r2SCAN gives the fcc Cu Σ5(310)[001] symmetric tilt grain boundary with substitutional F (one F atom per 0.20 nm² of GB area, tension normal to the GB at 0 K, lateral lattice parameters fixed, 40-site bicrystal, minimum width 3.6 Å, GB spacing 12 Å, strain relative to the length of the clean bicrystal) a distance between the Cu-F neighbours that the load stretches most (at the highest stress) of 3.16 Å, a radius of the largest void, to the nearest nucleus, at the highest stress of 2.1 angstrom and a maximum interatomic lateral slip at the point of maximum stress of 0.8 angstrom.